Calculated properties

At the r2SCAN level, tetragonal NbCo₂Pt (space group No. 123) (in the NbCo₂Ni lattice) shows a mean distance to the nearest neighbour of 2.547 Å and a mean distance from the Pt site to its 12 nearest neighbours of 2.561 Å.